Simulation summary

HISS run on Mg substituting for Ga, with H added, near the a-HfO2/a-InGaZnO4 interface, 3.1 Å into the amorphous InGaZnO4 from interface 1 (remark: one site in one model; shallow levels aren't counted; its depth differs with its charge) finished: stable charge with the Fermi level at the VBM of amorphous InGaZnO4 = 2 e, stable charge with the Fermi level at the CBM of amorphous InGaZnO4 = 0.00 e
HSE06 run on oxygen-vacancy–nitrogen complex near the amorphous SiO2/amorphous InGaZnO4 interface (model no. 2), 6.6 Å into the amorphous InGaZnO4 from interface 1 (remark: one site in one model; shallow levels aren't counted; the passivant doesn't stay bonded at the defect; the defect moves or rebonds away from this site; includes a wider rearrangement of the stack; a more oxidized form may be more stable) finished: stable charge with the Fermi level at the VBM of amorphous InGaZnO4 = 5 e
r2SCAN run on F interstitial near the amorphous Al2O3/amorphous InGaZnO4 interface, 0.2 Å into the amorphous Al2O3 from interface 1, bonded to 2 Al at charge +1, bonded to 3 Al at charge -1 (remark: one site in one model; shallow levels aren't counted; includes a wider rearrangement of the stack; the defect moves or rebonds away from this site) finished: stable charge with the Fermi level at the VBM of amorphous InGaZnO4 = 1 e, stable charge with the Fermi level at the CBM of amorphous InGaZnO4 = -1 e